Simulation summary

Ag2 Cd1 O4 Si1 (0 0 1) in I$\bar{4}$, #82 by r2SCAN -> E$_{surf}$ 0.62 J m⁻²
Heusler LuPd$_2$In (1 1 0) by r2SCAN -> E$_{vac}$ − E$_F$ 3.91 eV